First-principles data

RPBE at r2SCAN's lattice run on wurtzite AlN (P63mc), B on Al's site next to Y on Al's site, charge -1, Cs symmetry finished: d_min(B–N) at the defect = 1.518 angstrom